{"compound": "Zn5SeTe4", "space_group": "I-4, tetragonal", "method": "optPBE-vdW", "heat of formation [eV/atom]": -0.5}
{"compound": "Mo5Ru3Ni2", "space_group": "Cm, monoclinic", "method": "BEEF-vdW", "remark": "doubtful: it includes the strain energy of another functional's geometry", "heat of formation [eV/atom]": 0.1}
{"compound": "Hf2NbGa2", "space_group": "P4/mbm", "method": "SCAN+rVV10", "remark": "doubtful: it includes the strain energy of another functional's geometry", "heat of formation [eV/atom]": -0.5}
{"compound": "Zn2Hf2GeO8", "space_group": "C2/m, monoclinic", "method": "PBEsol", "heat of formation [eV/atom]": -2.4}